Ca,Ta-codoped polar orthorhombic HfO2 (Pca2₁) with 6.25% Ca and 12.5% Ta on the cation sites (zero pressure, one Hf26Ta4Ca2O64 SQS) was studied in r2SCAN+rVV10 (remark: the atoms moved further after the cell was relaxed, which leaves some stress), where its effective coordination of Ta atoms equals 6.5, its mean bond length at Ta sites equals 2.043 angstrom, its effective coordination of Hf atoms equals 6.7, its mean bond length at Hf sites equals 2.128 angstrom, its effective coordination of Ca atoms equals 6.7 and its mean bond length at Ca sites equals 2.285 angstrom.